Calculated properties

tetragonal Ru₂Al₃ (No. 139), isolated [110] wire in vacuum, 1.09 nm in diameter,, 30-atom Al₁₈Ru₁₂ repeat unit, axial transport at 300 K by PBEsol + non-self-consistent spin-orbit coupling on rescaled r2SCAN geometries (remark: not checked against measurements; functionals differ widely on its moments; its moments gain little, and may vanish with more k-points) -> ballistic Landauer conductance at μ − E_F = -0.2 eV 4.59 G₀, ballistic Landauer conductance at μ − E_F = -0.1 eV 3.84 G₀, ballistic Landauer conductance at μ − E_F = +0.1 eV 5.02 G₀, ballistic Landauer conductance at μ − E_F = +0.2 eV 5.47 G₀
Pt2Al3 (P-3m1), free-standing 1.25 nm diameter [0001] nanowire, 40 atoms per repeat, as Al24Pt16, 300 K, current along the wire by PBEsol + non-self-consistent spin-orbit coupling on rescaled r2SCAN geometries (remark: not checked against measurements) -> ballistic conductance 6.72 G₀, ballistic conductance per unit cross-sectional area 0.425 ×10¹⁵ S/m², area-normalized ballistic conductance relative to bulk 1.40, σ/σ_bulk (same constant τ) 0.528
Ti (P63/mmc), free-standing 1.03 nm diameter [2-1-10] nanowire, 14 atoms per repeat, 300 K, current along the wire by RPBE on rescaled r2SCAN geometries (remark: not checked against measurements; a lower magnetic state may have been missed) -> ballistic Landauer conductance at μ − E_F = -0.2 eV 10.2 G₀, ballistic Landauer conductance at μ − E_F = -0.1 eV 9.37 G₀, ballistic Landauer conductance at μ − E_F = +0.1 eV 7.99 G₀, ballistic Landauer conductance at μ − E_F = +0.2 eV 8.69 G₀
Al (Fm-3m), free-standing 2.1 nm diameter [111] nanowire, 151 atoms per repeat, 300 K, current along the wire by RPBE on rescaled r2SCAN geometries (remark: not checked against measurements) -> ballistic Landauer conductance at μ − E_F = +0.2 eV 32.7 G₀